| Formula | System | Method | Remark | Total Bader charge of the molecule [e] | Greatest distance between bonded atoms of the molecule [angstrom] | Maximum displacement d_max of any glass atom [angstrom] | Glass-network distortion energy ΔE_dist [eV] |
|---|---|---|---|---|---|---|---|
| SiN:H (Si-rich, amorphous, H content 13 at.%, model Si52N56H16) | one NH3 molecule, at one cell's lowest site, centred 2.41 Å from the nearest atom of the undisturbed glass, closest contact H to H 2.11 Å, at rest | r2SCAN+rVV10 | the glass is a bond-switching model; for the intact gas, which may also react with the glass | 0.02 | 1.022 | 0.15 | 0.07 |